hydrogenated amorphous silicon nitride (a-SiN:H, 20 at.% H, Si₄₄N₆₂H₂₆ supercell), reaction Si-H + H2S → Si-SH + H2 of one molecule with one Si-H bond, at one 1.47 Å bond picked as typical, with the attacked Si bonded to 1 H and 3 N, and the leaving H to 1 Si, with the molecule beside it, before it reacts; r²SCAN+rVV10 (remark: the glass is a bond-switching model); Si–H distance (attacked atom to leaving atom) 1.45 angstrom; distance between the attacked Si and the S of the molecule 3.52 angstrom; distance between the attacking molecule's sulfur and the transferring hydrogen 1.35 angstrom; internuclear distance r between the leaving and transferred H atoms 2.63 angstrom